Boltzmann equation in r²SCAN+U predicts that MgNiO$_2$ (magnesium nickel oxide) (No. 166) (temperature: 300) (remark: without scattering by spins) has a mean lattice thermal conductivity at 300 K by the Boltzmann equation in r2SCAN+U of 25.84 W/(m K), a lattice thermal conductivity in r2SCAN+U at 300 K in the worst direction of 22.7 W/(m K) and a ratio of the best direction's lattice thermal conductivity to the worst's at 300 K by the Boltzmann equation in r2SCAN+U of 1.21.